Computed values

VIr3 (Pm-3m), on the lattice of TaIr3 by GGA-PBEsol -> D(E) averaged from about 0.2 eV below to about 0.2 eV above EF 0.609 states/eV per atom, average electron speed at the Fermi level 4.378 10⁵ m/s, polycrystalline shear modulus in the Voigt-Reuss-Hill approximation 188.3 GPa, Hill-averaged Young's modulus 451.1 GPa, C11 441.2 GPa, C12 152.8 GPa
BaCaAl7Ga (P2), +2% biaxial strain in the (010) plane by optB88-vdW (remark: doubtful) -> D(E) averaged from about 0.2 eV below to about 0.2 eV above EF 0.268 states/eV per atom
Ni2RuSi6 (P-3m1), +2.4% biaxial strain in the (0001) plane by BLYP -> D(E) averaged from about 0.2 eV below to about 0.2 eV above EF 0.285 states/eV per atom
ThCr2Si2-type barium iron arsenide, -1.6% uniaxial strain along [001] by GGA-PBEsol -> D(E) averaged from about 0.2 eV below to about 0.2 eV above EF 0.587 states/eV per atom, strain-induced change in total energy 0.717 meV per atom, σ_uniaxial (tensile > 0) -0.899 GPa
NiCeSi2 (Cmcm) by GGA-PBE (remark: doubtful) -> D(E) averaged from about 0.2 eV below to about 0.2 eV above EF 1.096 states/eV per atom
WCu (Cmmm), on the lattice of WAg by GGA-PBE -> D(E) averaged from about 0.2 eV below to about 0.2 eV above EF 0.748 states/eV per atom, average electron speed at the Fermi level 5.206 10⁵ m/s
CuPbOS (Pmmm) by r²SCAN -> D(E) averaged from about 0.2 eV below to about 0.2 eV above EF 0.332 states/eV per atom, average electron speed at the Fermi level 5.364 10⁵ m/s
TiHf2NbSi4 (Pmmm) by GGA-PBE -> D(E) averaged from about 0.2 eV below to about 0.2 eV above EF 0.511 states/eV per atom
Sn2Cu5Pd (Pm), -1% uniaxial strain along [100] by AM05 -> D(E) averaged from about 0.2 eV below to about 0.2 eV above EF 0.313 states/eV per atom
Pb2ScPSe6 (Fm-3m) by GGA-PBEsol -> D(E) averaged from about 0.2 eV below to about 0.2 eV above EF 0.577 states/eV per atom
Al2NiRu (P4/mmm) by WC -> D(E) averaged from about 0.2 eV below to about 0.2 eV above EF 0.358 states/eV per atom, average electron speed at the Fermi level 5.240 10⁵ m/s, polycrystalline shear modulus in the Voigt-Reuss-Hill approximation 111.2 GPa, Hill-averaged Young's modulus 280.9 GPa, C11 307.8 GPa, C12 144.7 GPa
InTlSSe (P4/mmm) by PW91 -> D(E) averaged from about 0.2 eV below to about 0.2 eV above EF 0.527 states/eV per atom, average electron speed at the Fermi level 6.887 10⁵ m/s